Computed values

* NaBaP in P4/nmm: DFT-r2SCAN average lattice thermal conductivity at 300 K 2.152 W/mK, lattice thermal conductivity perpendicular to the c axis at 300 K 2.369 W/mK, lattice contribution to the c-axis thermal conductivity at 300 K 1.717 W/mK, κ_l,avg (300 K, no isotope scattering) 2.157 W/mK